amorphous InGaZnO4 quenched at 270 K/ps, O atom (bonded to 1 In, 2 Ga and 1 Zn; 3.67 Å from the defect) at interstitial H (charge -1; as H on metal; nearest metals Zn at 1.7 Å, In at 1.8 Å, Ga at 3.0 Å, Zn at 3.0 Å and Ga at 3.5 Å) by r²SCAN (remark: not checked against measurements; a learned potential made the glass; usually not the lowest form at this charge; without the cell's charged background, about 0.2 eV higher per unit of positive charge; with the core hole its sign may differ) -> initial-state O 1s core-level binding energy shift relative to the O average in the defect-free film -0.46 eV, O 1s binding energy shift without final-state effects, relative to the same atom in the absence of the defect -0.11 eV